[DFT (LDA)] Sc₂IrCu (space group Fm3̄m, No. 225) (remark: without LO-TO splitting): maximum zone-center phonon frequency (no LO-TO splitting) = 280 cm-1
[PET-OMAD-S (machine-learned potential)] Sn₅SSe₃Te (space group I4mm, No. 107) (remark: without LO-TO splitting): maximum zone-center phonon frequency (no LO-TO splitting) = 184 cm-1
[hybrid DFT (HSE06)] Ga₄NPAs₂ (space group P4̄2m, No. 111) (remark: without LO-TO splitting): maximum zone-center phonon frequency (no LO-TO splitting) = 463 cm-1
[optB88-vdW] Co₄Ti₃Mn (space group Im3̄m, No. 229): density of states N(E) averaged over approximately E_F ± 0.2 eV = 0.948 states/eV per atom, spin polarization P close to the Fermi level = 6.99 %, largest atomic spin magnetic moment = 3.056 Bohr magnetons
[PET-OMAD-S (machine-learned potential)] Ag₂Pb₂S₃ (space group C2/m, No. 12) (remark: without LO-TO splitting): maximum zone-center phonon frequency (no LO-TO splitting) = 272 cm-1
[LAK] VMoSSe3 (space group P3m1) (remark: doubtful: it includes the strain energy of another functional's geometry): formation enthalpy = -0.7 eV/atom
[OFR2] Na2RuCl6 (space group R-3), on the lattice of Na2RuBr6: net spin moment = 0.2 Bohr magnetons per atom
[hybrid DFT (HSE06)] Mn2CoAl (space group P4mm) (remark: doubtful: it relaxed to a cell whose proportions differ from the given one's by over 8%; without LO-TO splitting): maximum zone-center phonon frequency (no LO-TO splitting) = 295 cm-1
[DFT-PBEsol] SnNb₃C₂Ge₂ (space group Pmm2, No. 25): theoretical density = 6.505 g/cc, average nearest-neighbour interatomic distance = 2.206 angstrom, cell parameter a = 3.156 angstrom, length of lattice vector b = 3.315 angstrom, unit-cell parameter c = 13.83 angstrom, average of the 2 shortest interatomic distances from the Nb site = 2.019 angstrom
[hybrid DFT (HSE06)] SrCu₂ (space group Fd3̄m, No. 227) (remark: doubtful: it includes the strain energy of another functional's geometry): formation enthalpy = 0.1 eV/atom
[DFT (LDA)] MgAg₂TiSe₄ (space group I4̄, No. 82) (remark: doubtful): effective mass of electrons = 0.94 mₑ
[hybrid DFT (HSE06)] Cs2RbSbF6 (space group R3): calculated energy gap = 5.8 eV
[PBEsol+D3(BJ)] MgZnO₂ (space group P6̄m2, No. 187), at 2 GPa: mean atomic volume = 11 Å³ per atom
[sX-LDA] chalcostibite CuSbS₂, at 8 GPa: calculated energy gap = 1.5 eV; vs experiment: CuSbS2 (Pnma): optical gap = 1.5 eV (surface oxidised to antimony oxide, optical measurements)
[rVV10] CuSbS₄ (space group C2/c, No. 15): hole eff. mass (directional harmonic avg.) = 1.143 mₑ, G_VRH = 7.55 GPa, Young's modulus (Voigt–Reuss–Hill average) = 20.22 GPa, frequency of the highest optical mode at Γ in the computed cell = 382.0 cm-1, Poisson's ratio (Voigt–Reuss–Hill average) = 0.339
[DFT (r2SCAN)] TiAg (space group Pmma, No. 51), (010) in-plane biaxial strain of -2.4%: density of states N(E) averaged over approximately E_F ± 0.2 eV = 0.746 states/eV per atom, Fermi velocity averaged over the Fermi surface = 3.835 10⁵ m/s, spin polarization P close to the Fermi level = -4.81 %, largest atomic spin magnetic moment = 1.103 Bohr magnetons, half-trace of the in-plane stress tensor (compression negative) = -3.954 GPa